Simulation summary

When Ir$_2$WO$_6$ in P321, #150 is calculated with r2SCAN+U, the rigidity modulus is 100 GPa and the E-modulus is 265 GPa.